First-principles data

At the r²SCAN level, Ag₃La₂Ca [P4/mmm] shows a C11 of 61.4 GPa, a C12 of 37.1 GPa, a C13 of 39.2 GPa, a C33 of 69.9 GPa, a C44 of 21.8 GPa and a C66 of 24.4 GPa.
At the r2SCAN+rVV10 level, ordered MgTe₀.₂Se₀.₈ [P3m1] shows a C11 of 70.6 GPa, a C12 of 39.5 GPa, a C13 of 33.7 GPa, a C33 of 72.7 GPa, a C44 of 14.0 GPa and a C14 of -0.6 GPa.
At the r²SCAN level, Rh₆LaGeAs₃ [P6̄m2] shows a C11 of 295 GPa, a C12 of 130 GPa, a C13 of 146 GPa, a C33 of 265 GPa and a C44 of 56.1 GPa.
At the r²SCAN level, NaCl-type SnAs shows a C11 of 158 GPa, a C12 of 29.5 GPa and a C44 of 32.4 GPa.
According to r2SCAN+U, CrLuO₄ [I4₁22] has a C11 of 244 GPa, a C12 of 76.5 GPa, a C13 of 98.1 GPa, a C33 of 326 GPa, a C44 of 54.8 GPa and a C66 of 22.3 GPa.
According to r²SCAN, Ni₇Hf₃ [P1̄] has a C45 of -1.5 GPa, a C46 of 11.8 GPa and a C56 of -21.8 GPa.
At the r²SCAN level, V₂BaSiO₈ [C2/m] shows a C11 of 83.8 GPa, a C12 of 53.0 GPa, a C13 of 32.5 GPa, a C22 of 207 GPa, a C23 of 54.0 GPa and a C33 of 121 GPa.
According to r²SCAN, AuRh₆Hf₅ [Immm] has a C44 of 79.1 GPa, a C55 of 54.1 GPa and a C66 of 45.9 GPa.